| Compound | Symmetry | Case | Method | Result |
|---|---|---|---|---|
| tetragonal Tl2GeI4 | I4/mmm, no. 139 | - | HLE17 | electron band mass 0.17 m_e |
| hexagonal CdWN2 | P63/mmc, no. 194 | - | r2SCAN meta-GGA | cell volume per atom 11.3 A^3/atom |
| monoclinic Nb2TaV2Al | C2/m, no. 12 | applied [001]–[010] shear of +1.5% | DFT (PBEsol) | N(E) within ~0.2 eV of E_F 0.939 states/eV per atom; strain energy per atom 0.804 meV/atom; τ_shear 1.092 GPa |
| TiAg2Al | P4/mmm | on the lattice of TiCu2Al | HSE06 hybrid DFT | N(E) within ~0.2 eV of E_F 0.590 states/eV per atom; mean magnitude of the group velocity on the Fermi surface 5.427 10⁵ m/s |